Computed values

formula, symmetry, case, method, strain normal to the (001) plane [%]
tetragonal ordered Sn0.5Ge0.5O, #129, -3% (001) biaxial strain, r²SCAN+rVV10, 1.695
tetragonal Cu2InGaSe4, #82, +1% (001) biaxial strain, GGA-PBE, -1.180
stannite-type Cu2CoSiS4, -, -0.8% (001) biaxial strain, r²SCAN, 0.906
tetragonal LiLaSb2, #129, -2.25% (001) biaxial strain, GGA-PBEsol, 2.989